DFT results

Formula & Space group & Functional & Absorption cross section per unit volume of a small sphere in water from 400 to 700 nm [μm²/μm³] & Absorption cross section per unit volume of a small sphere in water from 700 to 1350 nm [μm²/μm³] \\
\hline
calcium silver germanide (Ca$_4$Ag$_2$Ge) & No. 166 & DFT-r2SCAN & 34 & 5.9 \\
Fe1 O6 Sn1 Sr2 & P4/mmm, No. 123 & r2SCAN+U & 10 & 9.4 \\